First-principles data

amorphous SiO2 with 4.1 F per nm², etch step (*O)2SiF2 + CF3(g) → (*O)SiF2• + *OCF3 (CF3• breaking the Si-O back bond, from the O side), at a site with one Si that starts bonded to F at 1.56, F at 1.58, O at 1.60 and O at 1.61 Å, whose 1.61 Å bond breaks, 1.45 nm² cell / r²SCAN+rVV10 (remark: one patch of a glass that a learned potential made; one site of one small amorphous model; the surface is metastable, as it has a lower form; charges from the smooth valence density) / total Bader charge of the atoms that came from the gas (at the transition state): 0.34 e / total Bader charge of the atoms that came from the gas (with the products adsorbed): 0.57 e
fluorinated anatase TiO2(101) slab with F densities of 5.2 nm⁻² (terminal) and 5.2 nm⁻² (bridging), C atom (bonded to 3 H and C) of intact adsorbed EtOH, coverage 0.86 per nm² / HSE06 ΔSCF on r²SCAN+rVV10 geometries (remark: not checked against measurements) / core-level C 1s binding-energy shift (relative to C bonded to 3 H and C in gaseous EtOH): 0.56 eV
Rh(NH2)Cl2 + NH3 → Rh(NH2)2Cl + HCl (gas-phase protonolysis) / ωB97X-D3(BJ) / reaction entropy at 298 K and 1 bar: -23.1 J/(mol K) / zero-point contribution to the reaction enthalpy: -4.4 kJ/mol
slab model of the antipolar orthorhombic Pbca Hf0.5Zr0.5O2 (100) surface (free-standing, 6 cation layers), indexed on a 10.0 × 5.2 × 5.1 Å cell, Hf and Zr in alternate planes, with 1 NH3 taken up on each face per 27 Å² cell / r²SCAN on r²SCAN+rVV10 geometries (remark: not checked against measurements) / surface energy (mean of both faces, relative to the crystal and free NH3 at 0 K): 1.1 J/m² / energy relative to the bulk monoclinic (P21/c) phase and free NH3 at 0 K: 339.2 meV per cation / energy of the crystal that it was cut from relative to the bulk monoclinic (P21/c) phase: 40.9 meV per cation
TaN in P-62m, vacancy-mediated zirconium diffusion, on Ta's site, paired with a vacancy of Ta / r²SCAN / Bader charge of Zr (at the transition state): 2.04 e / magnetic moment of Zr (at the transition state): 0 μB / relaxation volume (at the transition state): 3.0 Å³ / shortest Zr-N distance (at the transition state): 2.17 Å
short-circuited CoSi2/o-Hf0.5Zr0.5O2/CoSi2 heterostructure (polar Pca2_1 phase, Si-terminated electrodes, all layers (001)-oriented), 8 cation planes thick, ordered alloy, fluorite-type CoSi2 strained to fit the film, abrupt single-domain model, polarization counted from cubic fluorite, with 1/2 F added for each outermost cation at its top interface, polarized away from the top interface / LDA on r²SCAN+rVV10 geometries (remark: the same calculation in HSE06 missed its lab check; the electrode is strained by up to 5.1%; an electrode reconstructed) / electron barrier (interface that the polarization points away from): 1.20 eV / electron barrier (interface that the polarization points toward): 1.26 eV / hole barrier (interface that the polarization points away from): 2.76 eV / hole barrier (interface that the polarization points toward): 2.70 eV
diffusion of Mo along the (10-12)[1-210] symmetric tilt GB in hcp Ru / PBEsol (remark: the same calculation in r2SCAN missed its lab check) / migration barrier of the pair of substitutional Mo and a vacancy on Ru sites (along [1-210]): 2.37 eV / migration barrier of the pair of substitutional Mo and a vacancy on Ru sites (along [10-1-1]): 2.75 eV
amorphous In-Ga oxide (In:Ga = 1:2), Ga atom (neighbours O at 1.93, 1.96, 2.04 and 2.08 Å; H at 1.57 Å; nearest metal Ga at 2.98 Å; 1.57 Å from the defect) at an O vacancy holding two H (charge +2; as one H on metal and a hydroxyl; the missing O was bonded to 3 Ga; nearest metals Ga at 1.8 Å, Ga at 2.3 Å, Ga at 2.7 Å, Ga at 3.0 Å and Ga at 3.0 Å) / r²SCAN (remark: not checked against measurements; a learned potential made the glass; without the cell's charged background, about 0.2 eV higher per unit of positive charge; with the core hole its sign may differ) / initial-state Ga 1s binding-energy shift (relative to its element's mean in the defect-free film): 0.50 eV / initial-state Ga 1s binding-energy shift (relative to the same atom without the defect): 0.39 eV
GaN, (Al_Ga + F_N) complex, charge +1, spin 1/2, about Cs symmetry, nucleus: Ga with 3 N at 1.89 to 1.91 Å, 3.4 Å from the atom with the most spin, mean of 2 alike / r²SCAN on HSE06 geometries (remark: this charge is never the stable one) / quadrupole coupling eQVzz/h of ⁶⁹Ga: 79.5 MHz / net spin on the atom (in its Voronoi cell): 0.053 electrons
CdSe in P6_3mc, Sb substituting for Se at the I2 intrinsic stacking fault on (0001), charge -1 / HSE06 on r²SCAN geometries (VASP) (remark: not checked against measurements; uncertain by about 0.01 eV from the potential step across the fault) / segregation energy (on the site nearest the fault plane, negative if bound, from the side of the polar fault on which the guest's energy is lower): 0.005 eV / segregation energy (on the lowest site near the fault, negative if bound, from the side of the polar fault on which the guest's energy is lower): -0.009 eV
Au_Cu substitutional defect at the Σ5(210)[001] STGB in fcc Cu, one Au atom per 0.14 nm² of boundary, pulled along its normal at 0 K with the lateral lattice held, 30-site bicrystal 3.6 Å across at its narrowest with boundaries 12 Å apart / RPBE (remark: not checked against measurements; usually a few % past an instability) / ideal tensile strength (the highest normal stress): 14.6 GPa
gaseous V(NtBu)Cl3, name: (tert-butylimido)trichlorovanadium / ωB97M-V without VV10//ωB97X-D3(BJ) / dipole moment: 4.39 D
tetragonal (P4mm) PbTiO3(001) sandwiched between short-circuited Au(001) electrodes, 16 cation planes thick, ending in TiO2 below and PbO above, fcc Au strained to fit the film, abrupt single-domain model, polarized toward the top interface, planes counted from the interface that the polarization points away from / r²SCAN+rVV10 (remark: not checked against measurements; the electrode is strained by up to 5.7%) / mean cation Bader charge in cation plane 7: 2.31 e / mean cation Bader charge in cation plane 8: 1.43 e / mean cation Bader charge in cation plane 9: 2.31 e / mean cation Bader charge in cation plane 10: 1.43 e / mean cation Bader charge in cation plane 11: 2.31 e / mean cation Bader charge in cation plane 12: 1.43 e
a bilayer of GaSe-type GaInSe2 (Se-Ga-In-Se from the bottom) on GaSe-type GaInSe2 (Se-In-Ga-Se from the bottom) with its upper layer shifted 1/6 of the cell's long diagonal from AbbA AbbA stacking, sites lettered from the bottom, anions in capitals, AbbA BccB is at 1/3 / r²SCAN+rVV10 (remark: not checked against measurements) / energy relative to AbbA BccB stacking: 50.48 meV per unit cell / interlayer spacing between the facing atomic planes: 3.650 Å / electrostatic potential step (vacuum above minus below): -2.7 mV
gallium- and fluorine-doped tetragonal Hf0.5Zr0.5O2 (space group P42/nmc) with Ga on 3.12% of the cation sites and F on 1.56% of the anion sites, stress-free, one quasi-random Zr16Hf15GaO63F cell / PBEsol (remark: not checked against measurements) / mean optical permittivity: 5.31
bare Ta(110), surface Ta atom (bonded to 10 Ta, and to O and 2 C of the adsorbate; 0.1 Å above the adsorbate-free surface's top heavy atom) beside intact adsorbed acetylacetone (enol), coverage 0.81 per nm² / r²SCAN ΔSCF on r²SCAN+rVV10 geometries (remark: its lab check passed, but had no case like this) / core-level Ta 4f7/2 binding energy (from the Fermi level, calibrated to one measured line): 22.36 eV / core-level Ta 4f7/2 binding-energy shift (relative to the substrate's own line): 0.79 eV / initial-state part of the Ta 4f7/2 shift (relative to the substrate's own line): 0.82 eV / final-state (screening) part of the Ta 4f7/2 shift (relative to the substrate's own line): -0.03 eV
AlN, (Hf_Al + Mg_Al) complex, charge -1, spin 1/2, about Cs symmetry, nucleus: Mg with 4 N at 2.01 to 2.07 Å, part of the defect, 3.11 Å from the atom with the most spin / r²SCAN on HSE06 geometries (remark: the isotropic part lacks core polarization) / isotropic ²⁵Mg hyperfine coupling a: 0.08 MHz / axial ²⁵Mg hyperfine coupling b (A∥ = a + 2b): -0.04 MHz
β-Si3N4(0001) with 6.0 NH2 and 6.0 NH per nm², band of the scissor of NH2 bonded to Si (one mode per cell) at the reacting site after the step N-Hf(NH2)(NMe2)2* + NH3 → N-Hf(NH2)2(NMe2)* + HNMe2 (earlier: Hf(NMe2)4 binds at N-H and loses NMe2 as HNMe2, then NH3 replaces the grafted group's NMe2 with NH2, releasing HNMe2), 1.5 nm² cell / PBEsol (remark: not checked against measurements; another conformer than in r2SCAN+rVV10; the product may have lower forms; rough, from few k-points) / infrared intensity (per cell, summed over both in-plane directions): 0.6 km/mol
ZnO:Se (wurtzite, 4.17% of anion sites substituted), stress-free, Zn48O46Se2 cell, uniform polarization reversal through the layered hexagonal structure / r²SCAN (remark: not checked against measurements) / switching barrier: 154.0 meV per formula unit / energy of the reversed state relative to the start, with the dopants left in place: 0.0 meV per formula unit / spontaneous polarization (half the charge switched along c): 83.0 μC/cm²
amorphous InGaO_x (In/Ga = 1/1), O atom (neighbours Ga at 1.86 Å (which has 4 O), In at 2.12 Å (5 O), In at 2.14 Å (5 O); 2.19 Å from the defect) at an O vacancy (charge +2; the missing O was bonded to 1 In and 2 Ga; nearest metals Ga at 1.8 Å, Ga at 2.3 Å, In at 2.5 Å, In at 3.1 Å and In at 3.4 Å) / HSE06 ΔSCF on r²SCAN geometries (remark: not checked against measurements; a learned potential made the glass; without the cell's charged background, about 0.2 eV higher per unit of positive charge) / core-level O 1s binding-energy shift (relative to its element's mean in the defect-free film): 0.43 eV
rutile SnO2 in P42/mnm, Bi on Sn's site, charge 0, spin 1/2, about D2h symmetry, nucleus: Sn with 6 O at 2.04 to 2.08 Å, 3.78 Å from the atom with the most spin, mean of 4 alike / r²SCAN on HSE06 geometries (remark: the isotropic part lacks core polarization) / isotropic ¹¹⁹Sn hyperfine coupling a: -227 MHz / axial ¹¹⁹Sn hyperfine coupling b (A∥ = a + 2b): -2.88 MHz
zincblende Ge0.5Si0.5, F_i defect, ordered model, charge +1, no free-carrier scattering, 1e20 defects/cm³ / r²SCAN + T-matrix and Boltzmann transport (remark: this method missed its lab check on dopants that give free carriers; the real, disordered material conducts heat much less well; rough, as an atom is too loosely held to be harmonic; its structure depends on the supercell's size) / lattice thermal conductivity at 300 K (with only the defect's force-constant change, as if it had no mass): 52.2 W/(m K)
hafnon (HfSiO4), (Al_Si + H_i) complex, charge -1, spin 1/2, about C1 symmetry, nucleus: O with 1 Si at 1.64 Å and 2 Hf at 2.10 to 2.32 Å, 1.92 Å from the atom with the most spin / HSE06 (remark: this charge is never the stable one) / isotropic ¹⁷O hyperfine coupling a: -57.2 MHz / axial ¹⁷O hyperfine coupling b (A∥ = a + 2b): -20.7 MHz / quadrupole coupling eQVzz/h of ¹⁷O: -2.74 MHz / field-gradient asymmetry η: 0.54 / net spin on the atom (in its Voronoi cell): 0.116 electrons / net s spin on the atom (in its PAW sphere): 0.007 electrons
amorphous mixed oxide of indium, gallium and zinc in the atomic proportions 1:2:1, H atom (neighbours In at 1.78 Å (which has 4 O), Zn at 1.94 Å (4 O), Ga at 2.11 Å (5 O); nearest O at 2.36 and 2.41 Å) at an O vacancy with one H 3.9 Å away (charge -1; as H on metal; the missing O was bonded to 1 In and 2 Ga; the metals nearest to the vacant site are In at 1.4 Å, Ga at 1.7 Å, Zn at 2.2 Å, Ga at 2.8 Å and Zn at 3.6 Å) / r²SCAN (remark: such values missed their lab check, which had only other elements; a learned potential made the glass; metals trap two of the electrons, and in HSE06 such forms are almost never as stable as charge +1; the sign means little, as η is near 1) / quadrupole coupling C_Q of ²H: 0.044 MHz / field-gradient asymmetry η: 0.92